| compound | symmetry | system | method | remark | result |
|---|---|---|---|---|---|
| Eu1 N1 Sb1 Sn1 | P3m1, #156 | - | PBE | - | mean Fermi velocity 3.325 10⁵ m/s; largest spin moment on one atom 6.563 μB |
| Cd2 Hg3 S3 Se2 | R3m, #160 | - | r2SCAN | doubtful: the gap is so narrow that the bands may be crossed or inverted | calculated smallest direct gap 0.047 eV |
| Fe1 Se4 Ta4 Te4 | F-43m, #216 | - | PBEsol | not the ground state | largest spin moment on one atom 2.907 μB |
| O2 Ta1 | Pa-3, #205 | - | r2SCAN | - | density of states within about 0.4 eV of the Fermi level 0.714 states/eV per atom |
| cubic CsPbBr3 | Pm-3m | - | LDA | - | mean electron effective mass 0.16 electron masses |
| Bi3 Ni4 Sb1 | P-3m1, #164 | P-3m1 order with 25% unlike pairs | PBEsol | - | density of states within about 0.4 eV of the Fermi level 0.598 states/eV per atom; energy relative to the P-6m2 order 0.116 meV/atom |
| PbGe3Se4 | Pm | - | r²SCAN+rVV10 | doubtful | mean electron effective mass 0.50 electron masses |
| Cd1 Mg1 O6 Sn2 | R3, #146 | -1% uniaxial strain along [1-100] | PBEsol+D3(BJ) | - | calculated smallest direct gap 1.759 eV |